Simulation summary

- bare β-Si3N4(0001), reaction Si2Cl6 → SiCl3* + SiCl3* (dissociative adsorption; SiCl3 = trichlorosilyl), 1.50 nm² cell: r²SCAN+rVV10 (remark: not checked against measurements; other bonds change too) reaction energy (from the separated reactants to the product) -5.26 eV
- reaction CoCp(CO)* → Co(CO)* + (Cp)* on Co/Si-terminated CoSi(100): r²SCAN+rVV10//rev-vdW-DF2 (remark: this method puts whole depositions too far uphill; the energy of spin polarization is rev-vdW-DF2's; the slab's lower magnetic state isn't used) reaction energy (each species adsorbed separately) 1.12 eV